Task: estimate the LDA (VWN) result for Sc2Se2Te (#166).
Answer: hole mass (harmonic mean over directions) 0.251 m_e